Simulation summary

LDA gives zinc-site lithium in CaZnSi (P6₃/mmc) (1/8 substitution) a N(E) within ~0.4 eV of E_F of 0.263 states/eV per atom.
BEEF-vdW predicts that hafnium-site tantalum in Hf₂TiNbSi₈ (C222) (1/8 substitution) has a N(E) within ~0.4 eV of E_F of 0.269 states/eV per atom.
r²SCAN predicts that the (110) Y₃Rh₂Ag surface (P4/mmm) (d_slab = 9.6 Å) has a specific surface energy of 1.16 J m-2.
r²SCAN+rVV10 gives a neutral Te interstitial in Co2PtTe4 (Fd-3m) (28-atom cell) a N(E) within ~0.4 eV of E_F of 0.382 states/eV per atom.
PBEsol predicts that vanadium-site chromium in Mg₃VO₄ (Pm3̄m) (1/4 substitution) has a calculated E_LUMO − E_HOMO of 0.000 eV.
HISS predicts that the (101) surface of CaY2As2 (P4/mbm) (10.5 Å film) has a calculated E_gap of 0.22 eV.
HSE06 predicts that a neutral native iodine interstitial in Ra₂AsI (R3̄m) (28-atom simulation cell, with respect to the elemental phases) has a ΔE_f of -0.25 eV.
PBEsol gives the (110) Ag₄Zn surface (C2/m) (d_slab = 10.2 Å) a work function of 4.22 eV.
LDA predicts that bismuth-site silver in Ga₂SnBi₂ (I4/mmm) (1/10 substitution) has a N(E) within ~0.4 eV of E_F of 0.476 states/eV per atom.
HSE06 gives the (110) surface of FePt2Zn (P4/mmm) (9.8 Å film) a work function of 4.68 eV.
HSE06 gives the (110) surface of Hf2Zr2NbN5 (I4mm) (6.7 Å film) a N(E) within ~0.2 eV of E_F of 0.192 states/eV per atom.
LDA gives silicon-site lead (5-fold site) in Mg₅Si₃ (I4/mcm) (with 8.33% lead) a N(E) within ~0.4 eV of E_F of 0.360 states/eV per atom.
PBEsol predicts that Fr₃As (P6₃/mmc) has a calculated E_gap of 0.00 eV.
r²SCAN+rVV10 gives the (100) KAgF₃ surface (Pnma) (d_slab = 6.2 Å) a work function of 6.34 eV.
BEEF-vdW gives a neutral oxygen vacancy (site 2 of 2) in Ba₅LaO₆ (C2/m) (36-atom simulation cell, with respect to the elemental phases) (remark: doubtful: it includes the strain energy of another functional's geometry) a ΔE_f of 6.54 eV.
GW (G₀W₀@r²SCAN) gives Se substituting for Te (next to 2 Hg and 2 Mg) in MgHg2Te3 (Cm) (1 in 18) a calculated largest gap near E_F of 0.994 eV and a calculated E_LUMO − E_HOMO of 0.994 eV.
BEEF-vdW gives Hf₃Zr₃ZnBi₂ (P31m) a N(E) within ~0.4 eV of E_F of 0.621 states/eV per atom.
r²SCAN+D3(BJ) gives the (10-10) surface of Sc3CuZn3Si2 (P-62m) (5.5 Å film) a calculated E_gap of 0.00 eV.
TM gives a (0001) film of Cr3N2 (about 7 Å thick) a work function of 5.61 eV.
rMS-RPBEl gives nitrogen-site phosphorus (next to 2 Ga and 2 In) in ordered In₀.₂₅Ga₀.₇₅N (Pmm2) (1/16 substitution) (remark: doubtful: it includes the strain energy of another functional's geometry) a substitutional energy of 1.26 eV.
PBEsol+D3(BJ) gives ordered CdSe₀.₄Te₀.₆ (Imm2) (remark: doubtful: it includes the strain energy of another functional's geometry) a formation energy from the elements of -0.31 eV/atom.
PBEsol gives a neutral nitrogen vacancy in MgRh₂NiN (P4/mmm) (periodic cell with 30 atoms) a N(E) within ~0.4 eV of E_F of 0.745 states/eV per atom.
HSE06 predicts that chromium-site tungsten in hashemite (BaCrO₄) (1/8 substitution) (remark: doubtful: two programs disagree under PBEsol) has a substitutional energy of -2.24 eV.
r²SCAN gives bismuth-site cadmium in Ba₂BiTaO₆ (R3̄) (1/7 substitution) an a-axis length of 6.063 Å, a c-axis length of 14.69 Å, a mean dopant–neighbour distance over the 6 closest atoms of 2.313 Å and a relative change in volume per atom of -1.188 %.